Calculated properties

Task: estimate the r2SCAN result for an ordered alloy with gallium at a site fraction x = 1/4 on the indium sublattice of InP (F-43m, no. 216) (neutral In3GaP4 cell of symmetry P-43m, in shear on (111) along [11-2], other stresses relaxed).
Answer: shear stress based on instantaneous area at a shear strain γ of 1.4% 0.43 GPa, shear stress based on instantaneous area at a shear strain γ of 3.5% 1.01 GPa, shear stress based on instantaneous area at a shear strain γ of 7% 1.90 GPa, shear stress based on instantaneous area at a shear strain γ of 10.5% 2.68 GPa, shear stress based on instantaneous area at a shear strain γ of 14% 3.31 GPa and shear stress based on instantaneous area at a shear strain γ of 17.5% 3.84 GPa

Task: estimate the CCSD(T)//ωB97X-D3(BJ) result for gaseous Ir(CO)(NH3) (name: ammine(carbonyl)iridium) (remark: not checked against measurements).
Answer: vertical ionization energy 7.67 eV and AIE 7.62 eV